Computed values

transition-state theory on RPBE//r2SCAN+rVV10 gives the etch step (*Si)SiF3 → *SiF + SiF2(g) (SiF2 leaving; once the site has reacted with 2 F2) on Si(110), with one F on each top Si atom (1.25 nm² cell) (remark: r2SCAN+rVV10 missed its lab check on barriers) a log10(k/s⁻¹) for barrier crossing at 25 °C of -9.1, a log10(k/s⁻¹) for barrier crossing at 250 °C of 0.4 and a log10(k/s⁻¹) for barrier crossing at 600 °C of 5.5.

transition-state theory on ωB97M-V//r2SCAN+rVV10 with a CCSD(T) cluster correction predicts that the reaction O-AlMe2* + N2H4 → O-AlMe(NHNH2)* + CH4 (co-reactant's ligand exchange; following O-H* + AlMe3 → O-AlMe2* + CH4; the grafted Al is bonded to one O and one OH of the surface) on alpha-cristobalite SiO2 (101) surface, single silanol coverage 4.9 /nm² (1.63 nm² slab cell) (remark: r2SCAN+rVV10 missed its lab check on barriers) has a log k (base 10, s⁻¹) referenced to the adsorbed state, T = 100 °C of -1.4, a log k (base 10, s⁻¹) referenced to the adsorbed state, T = 200 °C of 1.4, a log k (base 10, s⁻¹) referenced to the adsorbed state, T = 300 °C of 3.2 and a log k (base 10, s⁻¹) referenced to the adsorbed state, T = 400 °C of 4.5.

transition-state theory on HSE06-D3(BJ)//r2SCAN+rVV10 predicts that the reaction Cl* + H* → HCl(g) (recombinative desorption) at an adatom and the nearest rest atom (Ge-Cl and Ge-H) on Si(111)-2×2 adatom surface, otherwise clean (1.54 nm² slab cell) (remark: r2SCAN+rVV10 missed its lab check on barriers; its electronic state is in doubt) has a log10 of the rate constant in s⁻¹ at 400 °C of 0.0, a log10 of the rate constant in s⁻¹ at 600 °C of 3.1, a log10 of the rate constant in s⁻¹ at 800 °C of 5.0 and a log10 of the rate constant in s⁻¹ at 1000 °C of 6.4.

transition-state theory on RPBE//r2SCAN+rVV10 gives the reaction F* + H* → HF(g) (recombinative desorption) at an atom of a step's edge and a top atom bonded to it (Si-F and C-H) on stepped (000-1) surface of 4H-SiC (bilayer step height), all other surface sites capped by H (2.62 nm² slab cell) (remark: r2SCAN+rVV10 missed its lab check on barriers; the products lie above the transition state; the saddle may be that of another motion) a log10 of the rate constant in s⁻¹ at 1100 °C of 1.3, a log10 of the rate constant in s⁻¹ at 1350 °C of 3.3 and a log10 of the rate constant in s⁻¹ at 1600 °C of 4.8.

transition-state theory on RPBE//r2SCAN+rVV10 predicts that the reaction O-Zr(C5H5)(NMe2)2* → O-Zr(C5H5)(NMeCH2)* + HNMe2 (hydrogen transfer between ligands; following O-H* + ZrCp(NMe2)3 → O-Zr(C5H5)(NMe2)2* + HNMe2; the grafted Zr is bonded to two O of the surface) on hydroxylated monoclinic ZrO2(-111), with 4.5 bridging OH per nm² (1.33 nm² cell) (remark: not checked against measurements; the products lie above the transition state) has a log10 of the rate constant in s⁻¹ at 100 °C of -11.9, a log10 of the rate constant in s⁻¹ at 200 °C of -6.7, a log10 of the rate constant in s⁻¹ at 300 °C of -3.2 and a log10 of the rate constant in s⁻¹ at 400 °C of -0.8.

transition-state theory on RPBE//r2SCAN+rVV10 predicts that the ligand transfer F* + Ga(NMe2)3 → NMe2* + GaF(NMe2)2, which hands NMe2 to a top Hf atom (originally bonded to 5 F and 1 O) on a-HfO2 with an areal fluorine density of 6.7×10¹⁴ cm⁻² (lateral cell area of 1.19 nm²) (remark: r2SCAN+rVV10 missed its lab check on barriers; a higher saddle may lie on the way; a lower path may exist; one patch of a glass that a learned potential made; the products lie above the transition state; the surface is metastable, as it has a lower form) has a common logarithm of the elementary-step rate constant in s⁻¹ at 150 °C, referenced to the adsorbed state of -3.7, a common logarithm of the elementary-step rate constant in s⁻¹ at 250 °C, referenced to the adsorbed state of -0.4 and a common logarithm of the elementary-step rate constant in s⁻¹ at 350 °C, referenced to the adsorbed state of 1.8.